First-principles data

SiTe₂, Si-site Sn in a sheet, substituted fraction x = 1/8 | hybrid DFT (HSE06) (remark: doubtful) | ionization potential: 5.66 eV
BeZnI₄ (I222), Zn-site Cd, substituted fraction x = 1/8 | HSE06+D3 | calculated widest band gap in the vicinity of the Fermi level: 4.310 eV | calculated energy of the lowest unoccupied state relative to the highest occupied state: 4.310 eV
Ni3Sn-type Ni₃In, In-site Pb, substituted fraction x = 1/6 | HSEsol (remark: doubtful) | total magnetic moment per cell: 9.296 μB
MgCo₃Al₂, film with its surfaces parallel to the (110) planes, about 8 Å thick, with gallium in place of the outermost aluminum | DFT (PBEsol) | average distance from each atom to its closest neighbor: 2.425 angstrom | thickness excluding van der Waals radii: 6.743 angstrom | minimum distance d_min from a substitution site to any atom in the rest of the slab: 2.393 angstrom
Ti3GaN (P4/mbm) | hybrid DFT (HSE06) | calculated energy gap: 0.00 eV
(110) Fe₈Si surface (I4/mmm), 10.3 Å thick layer | rMS-RPBEl | magnetization M: 2.20 μ_B/atom
Sc3CuZn3Si2 (P-62m), (10-10) surface, 22.1 Å film | BEEF-vdW | calculated energy gap: 0.00 eV
Sc5SbTe5 (P-1), neutral Sb-on-Te antisite (site 2 of 3), 33-atom cell, from the pure elements | hybrid DFT (HSE06) (remark: doubtful: it includes the strain energy of another functional's geometry) | defect formation enthalpy ΔHf: 0.54 eV
La₂Fe₂GeSi (P4mm), Si-site Ga, substituted fraction x = 1/4 | r2SCAN+SOC | electronic density of states near the Fermi level (within about 0.4 eV): 0.845 states/eV per atom
Ag3CuAl3 (I4mm), (110) surface, 6.3 Å film | HISS (remark: doubtful: it includes the strain energy of another functional's geometry) | specific surface energy: 0.98 J/m²
Zr₃TiC₂Sn₂ (P3m1), neutral Sn-on-Ti antisite defect, 32-atom supercell, referenced to the pure elements | optB88-vdW (remark: doubtful: it includes the strain energy of another functional's geometry) | defect formation enthalpy ΔHf: 4.10 eV
La2NiGa10 (I4/mmm), (101) surface, 12.7 Å film | vdW-DF3-opt1 | electronic density of states near the Fermi level (within about 0.2 eV): 0.326 states/eV per atom
Ga₄TeSe₃ (P6₃mc) | DFT (LDA) (remark: doubtful: it includes the strain energy of another functional's geometry) | formation energy from the elements: -0.47 eV atom⁻¹
ilmenite-type LiNbO3 (R-3), Gd substituting for Nb, 1 in 8 | DFT (r2SCAN) | total magnetic moment per cell: 7 μB | largest single-site spin moment (m_max): 6.802 μB
Mg₉In₄ (I4/m) | hybrid DFT (HSE06) | electronic density of states near the Fermi level (within about 0.4 eV): 0.337 states/eV per atom
(100) LaYSbO₂ surface (I4mm), 9.8 Å thick layer | DFT (r2SCAN) | electronic density of states near the Fermi level (within about 0.2 eV): 0.183 states/eV per atom
Ti₂TaNb₃ (P-1) | PET-OMat-S (machine-learned potential) | average volume per atom: 17.9 A^3/atom
(010) PbCd₃Se₂Te₂ surface (Amm2), 10.1 Å thick layer | DFT (PBEsol) | ionization potential: 5.16 eV
In₉Sn₂Bi (P4/mmm), neutral Sn-on-In antisite defect (site 1 of 4), 24 atoms/cell | DFT (r2SCAN) | average outward displacement of the defect's nearest neighbors: 0.002 angstrom | maximum displacement of a host atom from its unrelaxed position: 0.019 angstrom
Pt₃Cu₂Al₁₀ (C2/m), neutral Al-on-Pt antisite defect (site 1 of 2), 45-atom supercell, referenced to the pure elements | hybrid DFT (HSE06) (remark: doubtful: it includes the strain energy of another functional's geometry) | defect formation enthalpy ΔHf: 3.10 eV
Ca₃PClIBr (Pmmm) | r2SCAN-L | average volume per atom: 29.2 A^3/atom
InAl₃AsSb₃ (Pm) | DFT (r2SCAN) | calculated widest band gap in the vicinity of the Fermi level: 0.576 eV | calculated energy of the lowest unoccupied state relative to the highest occupied state: 0.576 eV
(010) Cd₃O₂S surface (Cc), 5.7 Å thick layer | AM05 | ionization potential: 5.68 eV
RbKSr2Bi2 (P4mm) | DFT (PBEsol) | calculated energy gap: 0.64 eV
BaCaPt₂Ga₂ (P-3m1) | DFT (r2SCAN) | electronic density of states near the Fermi level (within about 0.4 eV): 0.554 states/eV per atom
FeC6Sn2N6 (P-3), sheet, 1 layer | rVV10 | electron affinity (EA): 1.83 eV
ZrTi₅N (Cm) | DFT (r2SCAN) | formation energy from the elements: -0.59 eV atom⁻¹
ScInGaN₃ (C2), neutral interstitial O atom, 36 atoms/cell | DFT (r2SCAN) | maximum displacement of a host atom from its unrelaxed position: 0.475 angstrom
(10-10) Ta₂NiAl₃ surface (P6₃/mmc), 8.8 Å thick layer | PET-OMat-S (machine-learned potential) | specific surface energy: 2.05 J/m²
(010) CaCuBi surface (Pnma), 11.5 Å thick layer | DFT (PBEsol) | specific surface energy: 0.77 J/m²
Ti₃Pd₂Al₂ (R-3m), neutral vacant Al site, 28 atoms/cell | DFT (PBEsol) | electronic density of states near the Fermi level (within about 0.4 eV): 0.898 states/eV per atom | spin polarisation of the electronic states near the Fermi level: 0.70 % | total magnetic moment per cell: 0.522 μB | largest single-site spin moment (m_max): 0.339 μB
Mg₃Au₂Zn₄ (C2/m), Zn-site Hg (next to 2 Au, 6 Mg and 2 Zn), substituted fraction x = 1/16 | MACE-MPA-0 (machine-learned potential) | substitution energy E_sub: 0.06 eV